First-principles data

At the RPBE on rescaled r²SCAN geometries level, an interstitial fluorine atom (F_i) in Ta2C in P-3m1 (under 1 bar of F2, if no compound forms) (remark: not checked against measurements) shows a log10 of the solubility in F atoms per host atom (400 °C) of -3.1 and a log10 of the solubility in F atoms per host atom (800 °C) of -3.8.
According to r²SCAN, F trapped at a vacancy in Zr in P63/mmc (vacancies in equilibrium, under 1 bar of F2, if no compound forms) (remark: not checked against measurements; beyond the dilute limit, so only a formal value) has a log10 of the solubility in F atoms per host atom (100 °C) of 30.2, a log10 of the solubility in F atoms per host atom (400 °C) of 15.3 and a log10 of the solubility in F atoms per host atom (800 °C) of 8.4.
At the RPBE on rescaled r²SCAN geometries level, an interstitial fluorine atom (F_i) in Nb in Im-3m (under 1 bar each of HF and H2, if no compound forms) (remark: not checked against measurements) shows a log10 of the solubility in F atoms per host atom (100 °C) of -20.9, a log10 of the solubility in F atoms per host atom (400 °C) of -13.3 and a log10 of the solubility in F atoms per host atom (800 °C) of -9.7.
At the PBEsol on rescaled r²SCAN geometries level, the F–vacancy complex in Au in Fm-3m (vacancies in equilibrium, under 1 bar each of HF and H2, if no compound forms) (remark: not checked against measurements; it has a very soft mode at the vacancy, so its vibrations are rough) shows a log10 of the solubility in F atoms per host atom (100 °C) of -30.8, a log10 of the solubility in F atoms per host atom (400 °C) of -18.2 and a log10 of the solubility in F atoms per host atom (800 °C) of -12.3.